Calculated properties

Within r2SCAN meta-GGA, the (111) surface of Ca2PaN3 (space group Cmcm) (remark: perhaps lowered by a distortion) is found to have a surface energy per unit area of 0.7 J/m². The (001) facet of monoclinic Mg11V10O21 (space group Cm, no. 8) was studied in r2SCAN meta-GGA (remark: may be polar), where its surface energy per unit area equals 2.2 J/m². Within r2SCAN+rVV10, the (0001) facet of trigonal Ti15S28 (space group P-3, no. 147) is found to have a surface energy per unit area of 0.2 J/m². Within r2SCAN+U+rVV10, the (100) surface of MoSiO5 (space group P212121) is found to have a surface energy per unit area of 1.1 J/m². Within r2SCAN meta-GGA, the (21-31) surface of Ra7Ba25O32 (space group R-3m) is found to have a surface energy per unit area of 0.6 J/m². The (104) facet of tetragonal CaNi2Ga2 (space group I4/mmm, no. 139) was studied in r2SCAN meta-GGA, where its surface energy per unit area equals 1.1 J/m². Within r2SCAN meta-GGA, the (001) facet of orthorhombic Gd3NTe3 (space group Pnma, no. 62) is found to have a surface energy per unit area of 0.3 J/m². Within r2SCAN meta-GGA, the (121) surface of inverse spinel CuGa2O4 (space group Imma) is found to have a surface energy per unit area of 1.4 J/m². Within r2SCAN meta-GGA, the (100) facet of cubic Ag3Ta4O12 (space group Im-3, no. 204) is found to have a surface energy per unit area of 0.9 J/m². The (001) facet of triclinic Cu7Al2O10 (space group P-1, no. 2) was studied in r2SCAN+U+rVV10 (remark: may be polar), where its surface energy per unit area equals 1.3 J/m². The (10-1) facet of monoclinic Ba12Zn11PdZr2S28 (space group Cm, no. 8) was studied in r2SCAN meta-GGA, where its surface energy per unit area equals 0.5 J/m². The (211) facet of cubic IrCd4 (space group Im-3m, no. 229) was studied in r2SCAN meta-GGA, where its surface energy per unit area equals 1.0 J/m². The (210) facet of KSbO3-type KBiO3 was studied in r2SCAN meta-GGA (remark: perhaps lowered by a distortion), where its surface energy per unit area equals 0.8 J/m². Within r2SCAN meta-GGA, the (02-21) facet of rhombohedral Ni4ZnGa6Ge2 (space group R-3m, no. 166) (spin-restricted) is found to have a surface energy per unit area of 0.9 J/m². Within r2SCAN meta-GGA, the (10-1) facet of triclinic PbLa7GaAl7O24 (space group P1, no. 1) is found to have a surface energy per unit area of 1.5 J/m². Within r2SCAN meta-GGA, the (100) surface of MnHfN2 (space group Pna21) is found to have a surface energy per unit area of 1.8 J/m². Within r2SCAN+U, the (01-11) facet of trigonal CuTcO4 (space group P3_121, no. 152) is found to have a surface energy per unit area of 0.2 J/m². Within r2SCAN meta-GGA, the (131) facet of orthorhombic LaSnGe (space group Cmcm, no. 63) is found to have a surface energy per unit area of 0.7 J/m². Within r2SCAN meta-GGA, the (01-11) facet of trigonal Sc2WOs3 (space group P-3m1, no. 164) is found to have a surface energy per unit area of 2.8 J/m². The (230) facet of wurtz-stannite Ag2CdSiS4 was studied in r2SCAN meta-GGA (remark: perhaps lowered by a distortion), where its surface energy per unit area equals 0.3 J/m². The (210) surface of La3CSb (space group Pm-3m) was studied in r2SCAN+rVV10, where its surface energy per unit area equals 0.9 J/m². The (100) facet of orthorhombic Y5Rh4 (space group Pnma, no. 62) was studied in r2SCAN meta-GGA (remark: perhaps lowered by a distortion), where its surface energy per unit area equals 1.2 J/m². Within r2SCAN+rVV10, the (10-13) surface of LiSnP (space group P63mc) (remark: may be polar) is found to have a surface energy per unit area of 0.7 J/m². The (001) facet of monoclinic Pd7Te3 (space group C2/m, no. 12) was studied in r2SCAN meta-GGA (remark: perhaps lowered by a distortion), where its surface energy per unit area equals 0.4 J/m². Within r2SCAN+rVV10, the (10-14) facet of nitratine (NaNO3) is found to have a surface energy per unit area of 0.3 J/m². Within r2SCAN meta-GGA, the (021) facet of orthorhombic Sr2Ca(SO4)F4 (space group Pmma, no. 51) is found to have a surface energy per unit area of 0.4 J/m². Within r2SCAN+rVV10, the (121) facet of orthorhombic Ba3SnS (space group Pnma, no. 62) is found to have a surface energy per unit area of 0.5 J/m². Within r2SCAN meta-GGA, the (0001) surface of SrCa2PSI (space group P3m1) (remark: may be polar) is found to have a surface energy per unit area of 0.5 J/m². The (110) facet of L21 Cu2TiIn was studied in r2SCAN meta-GGA, where its surface energy per unit area equals 1.5 J/m². Within r2SCAN+rVV10, the (301) facet of tetragonal Cs2GaReN4 (space group I-4, no. 82) (remark: perhaps lowered by a distortion) is found to have a surface energy per unit area of 0.8 J/m². Within r2SCAN meta-GGA, the (40-41) facet of rhombohedral Zr9Ta7N24 (space group R-3, no. 148) is found to have a surface energy per unit area of 1.2 J/m². Within r2SCAN meta-GGA, the (111) surface of Hf2V2Si3 (space group P21/c) is found to have a surface energy per unit area of 2.5 J/m².